DFT results

| Compound | Case | Functional | Remark | Result |
|---|---|---|---|---|
| O interstitial in amorphous In-Ga-O (In:Ga = 1:2) | at a site where it relaxes in charge state 0 to a peroxide ion, with O–Ga bonds of 1.88 and 2.12 Å on one O and 2.00 and 2.01 Å on the other | DD-PBE0 | a learned potential made the glass; not checked against measurements, and a related check on crystals missed; one site in one model; includes a lasting rearrangement of the glass | (0/-2) transition level below the conduction band 1.95 eV; (0/-2) transition level above the valence band 2.11 eV |
| Al(CH3)Cl(ads) → AlCl(ads) + CH3(ads) on mixed-terminated (Al/Ni) NiAl(110) | - | RPBE//rev-vdW-DF2 | - | activation energy (E_a) relative to the adsorbed reactant state 0.86 eV |
| AlN(0001), with NH2 on three in four of the top Al atoms and NH3 on the rest | surface N atom (bonded to 2 H and Al; accepting 3 H bonds from N, donating an H bond to N; level with the adsorbate-free surface's top heavy atom) beside reacted HF (split into F (on Al) and H (on N)), coverage 1.00 per nm² | HSE06 ΔSCF on r2SCAN+rVV10 geometries | its lab check passed, but had no case like this; the slab has an unscreened polarization field; the slab's own field lowers the top's lines by roughly 0.55 eV against the substrate's; other products may be lower | N 1s binding energy (referenced to the vacuum level of the adsorbate-free surface, calibrated to one measured line) 401.19 eV; N 1s core-level shift with respect to the substrate line 0.43 eV |
| gaseous NiCl2 | name: nickel dichloride | PBE0-D3(BJ)//ωB97X-D3(BJ) | not checked against measurements | ionization energy without geometry relaxation 11.06 eV; EA_v 2.79 eV; AEA 2.83 eV; E(neutral) − E(anion) at the anion's equilibrium geometry 2.97 eV |
| amorphous InGaZnO4 (cooled at 3 K/ps) | Zn atom (bonded to 4 O; 3.47 Å from the defect) at an O vacancy (charge 0; the missing O was bonded to 1 Ga and 2 Zn; nearest metals Zn at 1.5 Å, Ga at 1.7 Å, Zn at 1.9 Å, Zn at 3.2 Å and Zn at 3.5 Å) | DFT (r2SCAN) | such values missed their lab check; a learned potential made the glass | ⁶⁷Zn quadrupole coupling constant (C_Q) 26.6 MHz; quadrupolar asymmetry 0.48 |
| gaseous PhCN⁻ | doublet, anion of: benzonitrile | ωB97X-D3(BJ) | - | ZPVE 2.608 eV |
| the gas-phase reaction SiF4(NH3) → SiF4 + NH3 | - | a collision-limit estimate on CCSD(T)//PBE0-D3(BJ) | not checked against measurements; at the collision or kT/h limit | upper-bound log10 k(p→∞) at 200 °C, with k in s⁻¹ 13.0 |
| cleavage of chlorine from surface-bound AlCl4, with AlCl3 and Cl both staying adsorbed, on Al3Ta(110) terminated by aluminum | - | rev-vdW-DF2 | this method puts whole depositions too far uphill | reaction energy E_rxn, non-interacting separate adsorbates -0.16 eV |
| the gas-phase reaction TiCpI3 → TiCpI2 + I | - | a collision-limit estimate on PBE0-D3(BJ) | not checked against measurements | upper-bound log10 k(p→∞) at 200 °C, with k in s⁻¹ -4.7; upper-bound log10 k(p→∞) at 300 °C, with k in s⁻¹ -0.7; upper-bound log10 k(p→∞) at 400 °C, with k in s⁻¹ 2.1 |
| reaction [Ga(H2O)6]³⁺ + I⁻ ⇌ [GaI(H2O)5]²⁺ + H2O in aqueous solution | - | PBE0-D3(BJ)/SMD//B3LYP-D4 with no outer waters | the same calculation in ωB97M-V/SMD missed its lab check; the method's mean absolute error on like measurements is 8.8 log units | binding constant expressed as log10 K at 25 °C 5.8 |
| scission of surface-bound Al(CH3)3 into surface-bound Al(CH3)2 and CH3 on Rh(111) predosed with Cl to 6.0 atoms/nm² | supercell area of 1.01 nm² | RPBE//rev-vdW-DF2 | the layer rearranges into a higher form than its reference, and a lower one may exist | transition-state energy relative to the gas-phase reactant 0.25 eV; transition-state energy relative to that on the clean surface, both referenced to the gas phase 1.09 eV |
| OH-terminated amorphous HfO2 (6.7 OH nm⁻²) | reaction O-H* + Ti(NMe2)4 → O-Ti(NMe2)3* + HNMe2 (Ti(NMe2)4 = tetrakis(dimethylamido)titanium), A = 1.19 nm², P = 10 Pa | transition-state theory on HSE06-D3(BJ)//r2SCAN+rVV10 | r2SCAN+rVV10 missed its lab check on sticking probabilities; one patch of a glass that a learned potential made; other bonds change too | log k_b (base 10, backward reaction, s⁻¹) at 250 °C 6.6; log10 of the reactive sticking coefficient at 250 °C 0.0 |